1. rhombohedral CdZnSeS in R3m: r²SCAN formation energy -0.83 eV atom⁻¹
2. cubic Sc6Mg2N in Fm-3m: GGA-PBEsol formation energy -0.47 eV atom⁻¹
3. rhombohedral Mg2GaSbO6 in R3: HSEsol formation energy -2.25 eV atom⁻¹
4. Aurivillius-phase BaBi2Ta2O9 in I4/mmm: r2SCAN+rVV10 formation energy -2.62 eV atom⁻¹
5. Li3Ga2 in R-3m: r²SCAN formation energy -0.35 eV atom⁻¹
6. Ba4SiP4 in P-43n: r2SCAN+rVV10 formation energy -1.21 eV atom⁻¹
7. orthorhombic Co5Ga6 in Immm: GGA-PBEsol formation energy -0.33 eV atom⁻¹
8. tetragonal Hf4MoIr3 in I4/mmm: r²SCAN formation energy -0.89 eV atom⁻¹
9. tetragonal Au3Cd5 in I4/mcm: r²SCAN formation energy -0.21 eV atom⁻¹
10. orthorhombic Li2Mn2Si2O7 in Ama2: r2SCAN+U+rVV10 formation energy -2.55 eV atom⁻¹
11. triclinic Lu3CuO6 in P-1: r2SCAN+U+rVV10 formation energy -3.11 eV atom⁻¹
12. triclinic CaGe2O5: r2SCAN+rVV10 formation energy -2.35 eV atom⁻¹
13. trigonal Co2In3 in P-3m1, treated as non-magnetic: r²SCAN formation energy 0.14 eV atom⁻¹
14. GdAsTe in Pnma: r²SCAN formation energy -1.35 eV atom⁻¹
15. tetragonal HfZn2Ga in P4/mmm: r²SCAN formation energy -0.39 eV atom⁻¹
16. InTeS2 in R-3m: r2SCAN+rVV10 formation energy -0.40 eV atom⁻¹
17. tetragonal Sc2MoO6 in P42/mnm: r2SCANh formation energy -3.06 eV atom⁻¹
18. orthorhombic Li3Ag in Pmmn: r²SCAN formation energy -0.12 eV atom⁻¹
19. tetragonal Tm2MgGe2 in P4/mbm: r²SCAN formation energy -0.85 eV atom⁻¹
20. V6AlGe in Pm-3: r²SCAN formation energy -0.28 eV atom⁻¹
21. Zr2CuSb3 in P-4m2: r2SCAN+rVV10 formation energy -0.55 eV atom⁻¹
22. rhombohedral TiVO3 in R-3: r2SCAN+U formation energy -2.90 eV atom⁻¹
23. monoclinic MgTeO4 in P21/c: r2SCAN+rVV10 formation energy -1.84 eV atom⁻¹
24. Cd2Nb2O7 in Fd-3m: HSE formation energy -2.19 eV atom⁻¹
25. cubic Sc3Te3Se in I4132: r²SCAN formation energy -1.54 eV atom⁻¹
26. B2 PdAl in Pm-3m: r²SCAN formation energy -0.89 eV atom⁻¹ [measured: PdAl (phase not stated): formation enthalpy = -185 kJ/mol]
27. Sb3Te2 in R-3m: r²SCAN formation energy -0.04 eV atom⁻¹
28. triclinic AuIn3O6 in P-1: r²SCAN formation energy -1.40 eV atom⁻¹
29. hexagonal HfTiZnN in P63mc: r²SCAN formation energy -1.06 eV atom⁻¹
30. rhombohedral Ba4OF3 in R-3m: r²SCAN formation energy -2.79 eV atom⁻¹
31. AlB2-type VB2 in P6/mmm: r²SCAN formation energy -0.77 eV atom⁻¹ [measured: formation enthalpy = -203.76 kJ/mol (298 K)]
32. Y4ThN5 in I4/m: r²SCAN formation energy -1.92 eV atom⁻¹